DFT results

With PBE, we obtain for Cu$_3$NbSe$_3$S (R3m, rhombohedral) (biaxially strained by -1% in the (11-20) plane) a volume of 23 A^3/atom. Calculations on Pb3Ag3AsP2 (P-6) with PET-OMAD-S (machine-learned potential) yield a second-order elastic constant C$_{44}$ of 29.49 GPa.